DFT results

PBEsol predicts that YGaAlN3 [Imm2] has an average high-frequency dielectric constant of 6.393 and a n_avg (long-wavelength limit, mean over directions) of 2.529. PBEsol predicts that MgGaAlSe2Te2 [P1, #1] has an average high-frequency dielectric constant of 7.420 and a n_avg (long-wavelength limit, mean over directions) of 2.724. PBEsol predicts that Sc4GaN5 [Immm] (remark: doubtful) has an average high-frequency dielectric constant of 10.97 and a n_avg (long-wavelength limit, mean over directions) of 3.313. r²SCAN+D3(BJ)-ATM gives ThTi2O6 [C2/m] an average high-frequency dielectric constant of 5.052 and a n_avg (long-wavelength limit, mean over directions) of 2.248. PBEsol predicts that PbZn2CdSSe3 [Pmm2, #25] has an average high-frequency dielectric constant of 7.859 and a n_avg (long-wavelength limit, mean over directions) of 2.803. PBEsol predicts that Ca3PBr2Cl [P4/mmm, #123] has an average high-frequency dielectric constant of 5.035 and a n_avg (long-wavelength limit, mean over directions) of 2.244. PBEsol gives CsRbSnBr6 [F-43m, #216] (remark: doubtful) an average high-frequency dielectric constant of 3.647 and a n_avg (long-wavelength limit, mean over directions) of 1.910. GAM predicts that Cs2NbSeCl5 [I4mm] has an average high-frequency dielectric constant of 3.194 and a n_avg (long-wavelength limit, mean over directions) of 1.787.